Formula; Space group; Functional; Mean atomic volume [Å3/atom]
NaRhUSe3; Cmcm; DFT-r2SCAN; 24
Au₆PdSc; C2/m; DFT-r2SCAN; 17
AlCo₃Ti₂; Cmmm; DFT-r2SCAN; 13
AlGaLi₂O₄; Pmn2₁; DFT-r2SCAN; 10
Al₄MnNiY₂; Amm2; DFT-r2SCAN; 18
La₅PtSe₄; I4/mmm; r²SCAN+rVV10; 28
Cl₆NaSnV; P3̄1c; r²SCAN+U+rVV10; 25
C₁₂H₂₀MnN₆O₈S₂; C2/m; r²SCAN+rVV10; 10